When an O vacancy holding one H in amorphous In-Mg oxide (In:Mg = 5:1) (charge +1, with H bonded to In at 1.78 Å, Mg at 2.15 Å, and 2.71 Å from the nearest O) is calculated with r2SCAN meta-GGA (remark: a learned potential made the glass; this method's wavenumbers just missed their lab check), the highest harmonic wavenumber of H is 1613 cm-1 and the Bader charge of H is -0.48 e. We ran r2SCAN meta-GGA on an O vacancy holding one H in amorphous In2O3 (in cells of 150 atoms) (charge +1, with H bonded to In at 1.88 Å, In at 2.15 Å, and 2.62 Å from the nearest O) (remark: a learned potential made the glass; this method's wavenumbers just missed their lab check) and found that its highest harmonic wavenumber of H is 1237 cm-1 and its Bader charge of H is -0.44 e. When interstitial H in amorphous In-Mg-Zn oxide (In:Mg:Zn = 3:1:2) (charge -1, with H bonded to Zn at 1.64 Å, In at 1.86 Å, and 2.52 Å from the nearest O) is calculated with r2SCAN meta-GGA (remark: a learned potential made the glass; this method's wavenumbers just missed their lab check), the highest harmonic wavenumber of H is 1738 cm-1 and the Bader charge of H is -0.42 e. When an O vacancy holding one H in amorphous In-Si oxide (In:Si = 14:1) (charge +1, with H bonded to In at 1.89 Å, In at 1.96 Å, and 2.55 Å from the nearest O) is calculated with r2SCAN meta-GGA (remark: a learned potential made the glass; this method's wavenumbers just missed their lab check), the highest harmonic wavenumber of H is 1547 cm-1 and the Bader charge of H is -0.47 e. When interstitial H in amorphous In-W-O with an In/W atomic ratio of 14/1 (charge -1, H coordinated by 2 In (1.80 Å, 2.07 Å), nearest-neighbour O of H at 2.20 Å) is calculated with r2SCAN meta-GGA (remark: a learned potential made the glass; this method's wavenumbers just missed their lab check), the highest harmonic wavenumber of H is 1539 cm-1 and the Bader charge of H is -0.38 e. When H_O (one H on an O site) in amorphous In-Ga-Sn oxide with In:Ga:Sn = 1:1:1 (total charge -1, r(In–H) = 1.73 Å, r(H···O) = 2.35 Å to the nearest O) is calculated with r2SCAN meta-GGA (remark: a learned potential made the glass; this method's wavenumbers just missed their lab check), the highest harmonic wavenumber of H is 1757 cm-1 and the Bader charge of H is -0.36 e. We ran r2SCAN meta-GGA on a single H substituting for one O in amorphous In–Y oxide of composition In:Y = 5:1 (q = -1, d(H–In) = 2.06, 2.16 Å, d(H–Y) = 2.34 Å, nearest H···O = 2.53 Å) (remark: a learned potential made the glass; this method's wavenumbers just missed their lab check) and found that its highest harmonic wavenumber of H is 1089 cm-1 and its Bader charge of H is -0.56 e. We ran r2SCAN meta-GGA on H_O (one H on an O site) in amorphous In-Sn-Zn oxide with In:Sn:Zn = 4:1:1 (q = -1, d(H–Zn) = 1.69, 1.81 Å, d(H–In) = 2.07 Å, nearest H···O = 2.54 Å) (remark: a learned potential made the glass; this method's wavenumbers just missed their lab check) and found that its highest harmonic wavenumber of H is 1383 cm-1 and its Bader charge of H is -0.46 e. We ran r2SCAN meta-GGA on an O vacancy holding one H in amorphous In-Al-Zn oxide (In:Al:Zn = 3:1:2) (charge +1, with H bonded to Al at 1.72 Å, Al at 1.73 Å, and 2.63 Å from the nearest O) (remark: a learned potential made the glass; this method's wavenumbers just missed their lab check) and found that its highest harmonic wavenumber of H is 1750 cm-1 and its Bader charge of H is -0.81 e. When an O vacancy holding one H in amorphous SnO2 (charge +1, with H bonded to Sn at 1.96 Å, Sn at 2.01 Å, and 2.48 Å from the nearest O) is calculated with r2SCAN meta-GGA (remark: a learned potential made the glass; this method's wavenumbers just missed their lab check), the highest harmonic wavenumber of H is 1272 cm-1 and the Bader charge of H is -0.48 e.